First-principles data

When adsorbed RuO4 on Ru(0001) with preadsorbed CO at 7.9 per nm² (surface cell area 1.02 nm²) is calculated with rev-vdW-DF2 (remark: a bond is so stretched that an adsorbate may be little more than its pieces; an adsorbed state may be short-lived; it may split as it lands; a ligand has nearly left the adsorbed molecule), the Bader net charge Q_ads is -1.98 e, the ΔΦ_ads is 0.26 eV and the highest-frequency harmonic mode of the adsorbate is 707 cm^-1.